Simulation summary

Task: estimate the r2SCAN+D3(BJ) result for CsRb2LiF4 (#44).
Answer: volume per atom 19.8 Å³/atom